First-principles data

At the RPBE + transition-state theory with r2SCAN vibrations level, the Si adatom on the Hf/Si-terminated (101) surface of CuAl2-type Hf2Si (ideal bulk truncation, energetically most favorable termination) (remark: the same calculation in r2SCAN missed its lab check on pure metals' adatoms; this ideal face wouldn't be stable in equilibrium) shows a log10 of the defect's own diffusion coefficient in cm²/s at 300 °C (across [-1-11]) of -22.9.
According to r2SCAN + transition-state theory with r2SCAN vibrations, paired Ta and Si vacancies in tantalum disilicide (TaSi2) (P6222) (remark: this method missed its lab check on diffusion in compounds; a lower path may exist) has a log10 of the defect's own diffusion coefficient in cm²/s at 300 °C (in the basal plane) of -28.5.
At the PBEsol + transition-state theory with r2SCAN vibrations level, V_Mo on the bcc Mo(321) surface (ideal, unreconstructed surface) (remark: the same calculation in r2SCAN missed its lab check on pure metals' adatoms) shows a log10 of the defect's own diffusion coefficient in cm²/s at 300 °C (along [-111]) of -11.1, a log10 of the surface mass-transport diffusivity δD in cm³/s at 100 °C (along [-111]) of -31.5, a log10 of the surface mass-transport diffusivity δD in cm³/s at 300 °C (along [-111]) of -23.8 and a log10 of the surface mass-transport diffusivity δD in cm³/s at 400 °C (along [-111]) of -21.7.
At the RPBE + transition-state theory with r2SCAN vibrations level, the Al adatom on Al-terminated L12 Al3Lu(110) (ideal bulk truncation, energetically most favorable termination) (remark: the same calculation in r2SCAN missed its lab check on pure metals' adatoms; this ideal face wouldn't be stable in equilibrium) shows a log10 of the defect's own diffusion coefficient in cm²/s at 300 °C (along [001]) of -9.1.
According to r2SCAN + transition-state theory with r2SCAN vibrations, an Al interstitial in Al4Ca (I4/mmm) (remark: this method missed its lab check on diffusion in compounds) has a log10 of the defect's own diffusion coefficient in cm²/s at 300 °C (in the basal plane) of -5.2.
According to PBEsol + transition-state theory with r2SCAN vibrations, the Al vacancy on Al/Nb-terminated D022 Al3Nb(112) (ideal cut) (remark: the same calculation in r2SCAN missed its lab check on pure metals' adatoms; its lowest form is Nb vacancy plus Nb on Al's site) has a log10 of the defect's own diffusion coefficient in cm²/s at 300 °C (across [11-1]) of -13.2, a log10 of the surface mass-transport diffusivity δD in cm³/s at 100 °C (across [11-1], stoichiometric crystal) of -46.2, a log10 of the surface mass-transport diffusivity δD in cm³/s at 300 °C (across [11-1], stoichiometric crystal) of -33.2 and a log10 of the surface mass-transport diffusivity δD in cm³/s at 400 °C (across [11-1], stoichiometric crystal) of -29.6.
According to r2SCAN + transition-state theory with r2SCAN vibrations, paired Pd and Al vacancies in PdAl (P213) (remark: this method missed its lab check on diffusion in compounds) has a log10 of the defect's own diffusion coefficient in cm²/s at 300 °C of -10.0.
According to PBEsol + transition-state theory with r2SCAN vibrations, bound pair of Ru vacancies in ruthenium metal (Ru) (P63/mmc) (remark: the same calculation in r2SCAN missed its lab check on diffusion in compounds, but not in pure metals) has a log10 of the defect's own diffusion coefficient in cm²/s at 300 °C (in the basal plane) of -14.5.